Formula, Space group, System, Theory, Remark, Formation energy per atom [eV atom⁻¹], expt.
SnC5Si2, "Cm, #8", -, DFT-PBE, -, 0.6, -
InLi3H8N4, I-4, -, vdW-DF-C09, doubtful: it includes the strain energy of another functional's geometry, -0.5, -
Ge5SnN8, Pm, -, DFT-PBE, -, 0.1, -
WMo3S8, Pmm2, -, r2SCAN+rVV10, -, -1.0, -
NaAlNBr, "R3m, #160", -, MACE-MPA-0 (machine-learned potential), doubtful: it includes the strain energy of another functional's geometry, -0.2, -
RbAu5, "P6/mmm, #191", -, PET-OMat-S (machine-learned potential), -, -0.2, -
LaYTi2S6, "Fm-3m, #225", -, SevenNet-0 (machine-learned potential), -, -1.4, -
titanium orthosilicate (TiSiO4), "P21/c, #14", -, DFT-PBEsol, -, -2.9, -
Ge2N2O, "Cmc21, #36", -, MACE-MPA-0+D3(BJ) (machine-learned potential), -, -0.7, -
Ti2RuFe, "P4/mmm, #123", -, DFT-r2SCAN, doubtful: it includes the strain energy of another functional's geometry, -0.5, -
rock-salt rubidium bromide, "Fm-3m, #225", -, revPBE+D3(BJ), -, -2.0, "formation enthalpy -394.6 kJ/mol (cubic, 298 K)"
CsAgO, "I4/mmm, #139", input structure in space group I4/mmm, revPBE, doubtful: it includes the strain energy of another functional's geometry, -0.7, -
Na2NiSbF7, "Imma, #74", -, PBE+U, -, -2.7, -
Al4P3As, Amm2, -, DFT-PBEsol, doubtful: it includes the strain energy of another functional's geometry, -0.5, -
ordered HgS0.6Se0.4, "I-4m2, #119", -, DFT-PBEsol, -, -0.2, -
Ru3Co5Si8, "Cm, #8", -, DFT-PBE, -, -0.5, -